CuRuBr$_{6}$ (C2/m) / rVV10 (remark: doubtful) / ΔH$_{f}$ -0.6 eV/atom
Zr$_{4}$GaSi (I422) / HSE06 hybrid DFT / calculated electronic band gap 0.0 eV
tantalum tetratelluride (TaTe$_{4}$) (C2/c), Co dopant on a Ta site, site fraction 1/6 / DFT (PBEsol) (remark: doubtful: the moment doesn't fit the electron count, so bands are partly filled on this k-mesh) / total spin moment per cell 2.951 Bohr magnetons / maximum atom-resolved spin moment 1.770 Bohr magnetons
Ta3Si (P1), Sc substituting for Ta (4-fold site), 1 in 24 / DFT (PBEsol) (remark: doubtful: it relaxed to a cell whose proportions differ from the given one's by over 8%) / electronic DOS in a window of about ±0.4 eV centered on the Fermi energy 0.667 states/eV per atom
ScInS$_{2}$ (P6$_{3}$/mmc) / r2SCAN meta-GGA / hole effective mass (harmonic mean over directions) 0.298 m0
CaNiAgGe(101) surface (P4/nmm), 11.0 Å thick film / optB86b-vdW / calculated electronic band gap 0.0 eV
Ba$_{3}$OS$_{2}$ (P$\bar{3}$m1), neutral Ba vacancy (next to 3 O and 3 S), 24-atom supercell / AM05 (remark: doubtful: the moment doesn't fit the electron count, so bands are partly filled on this k-mesh) / calculated maximum bandgap in the neighbourhood of the Fermi energy 2.369 eV / calculated highest occupied to lowest unoccupied eigenvalue gap 0.000 eV
NbWRuCo$_{5}$ (Pmm2), neutral Nb vacancy, 32-atom supercell / HSE06 hybrid DFT / electronic DOS in a window of about ±0.4 eV centered on the Fermi energy 0.430 states/eV per atom
TeAs$_{2}$ (P$\bar{3}$m1), neutral As vacancy (site 1 of 3), 63-atom host supercell, Te-rich regime / SevenNet-l3i5 (machine-learned potential) (remark: doubtful: it includes the strain energy of another functional's geometry) / formation enthalpy 0.4 eV
AcTlSe2 (R-3m), (10-10) surface, 13.0 Å film / r2SCAN meta-GGA / CBM depth below vacuum 3.0 eV
ordered Mg$_{0.5}$Cd$_{0.5}$S$_{0.75}$Te$_{0.25}$(11$\bar{2}$0) surface (P3m1), 4.2 Å thick film / sX-LDA / calculated E$_{g}$^dir 3.146 eV
La$_{5}$FeAg$_{2}$ (Pbam) / PET-OMat-S (machine-learned potential) (remark: without LO-TO splitting) / maximum zone-center phonon frequency (no LO-TO splitting) 126 cm-1
CaAu2GaAl (P4/nmm), (100) surface, 8.6 Å film / DFT (PBEsol) / specific surface energy 1.0 J m-2
ZnInAl10 (C2/m) / DFT (PBEsol) / electronic DOS in a window of about ±0.4 eV centered on the Fermi energy 0.355 states/eV per atom / enthalpy of mixing ΔH$_{mix}$ from the Cmmm end members ZnAl$_{5}$ and InAl$_{5}$ 9.324 meV per atom
MgRh$_{2}$ (P6$_{3}$/mmc) / rev-vdW-DF2 / electronic DOS in a window of about ±0.4 eV centered on the Fermi energy 0.819 states/eV per atom
hexagonal close-packed tin / MS0 / electronic DOS in a window of about ±0.2 eV centered on the Fermi energy 0.489 states/eV per atom / Fermi-surface average of v$_{F}$ 13.14 10⁵ m/s